Simulation summary

crystal, space group, system, theory, remark, result, measured
TiCrFe2S4, P2/m, -, DFT-PBE, -, calculated band gap 0.0 eV, -
Ti2CrN3, P-3m1, "(10-10) surface, 7.7 Å film", DFT (LDA), -, calculated band gap 0.0 eV, -
C15 ZrV2, -, "substitutional tantalum impurity at the vanadium site (Ta_V), 1 in 16", PET-OMat-S (machine-learned potential), -, substitution energy 0.0 eV, -
rutile TiO2, P42/mnm, "(100) surface, 4.6 Å film", HSEsol, -, calculated band gap 4.9 eV, "bulk TiO2 (rutile, P42/mnm): band gap = 3.02 eV (indirect)"
CsRbO6Cl2, R3m, -, DFT-PBE, -, mean electronic relative permittivity 2.308; long-wavelength refractive index (mean over directions) 1.519; birefringence (extraordinary less ordinary index) -0.116, -
calcite-type cobaltous carbonate, -, -, hybrid DFT (HSE06), doubtful, calculated widest gap near the Fermi level 4.441 eV, -
wurtzite gallium monoarsenide(10-10), -, 10.4 Å film, DFT-PBE, -, electron affinity 3.9 eV, "GaAs (cubic, F-43m): electron affinity = 4.07 eV"
Na2Be3S4, P-6m2, "neutral S vacancy (3-fold site), 27-atom cell, from the pure elements", DFT-PBEsol, -, formation energy 5.2 eV, -
D1a MoNi4(001), -, 3.5 Å film, DFT (LDA), doubtful: it includes the strain energy of another functional's geometry, surface energy 3.1 J/m2, -
Ti6Ir7Al16, Fm-3m, -, optB86b-vdW, doubtful, density of states within about 0.4 eV of the Fermi level 0.468 states/eV per atom, -
ScNbC2, R-3m, "neutral Sc vacancy, under +1% of biaxial strain in the (0001) plane ({111} on the underlying cubic axes), 28-atom cell, from the pure elements", DFT-PBE, doubtful: it includes the strain energy of another functional's geometry, formation energy 7.6 eV, -
GaAlAsBi, R3m, -, PET-OMat-S (machine-learned potential), -, bulk modulus 45 GPa, -